First-principles data

According to r²SCAN, NaMn2P2 (P-3m1) has a bulk modulus B$_{0}$ of 47 GPa.
At the r²SCAN level, HfMnCo$_{2}$B$_{2}$ (hafnium manganese cobalt boride) (No. 191) shows a bulk modulus B$_{0}$ of 245 GPa.
According to r2SCAN+U, LuTiO$_{3}$ (lutetium titanium oxide) (No. 9) has a bulk modulus B$_{0}$ of 168 GPa.
According to r2SCAN+rVV10, InSbTe (No. 166) has a bulk modulus B$_{0}$ of 23 GPa.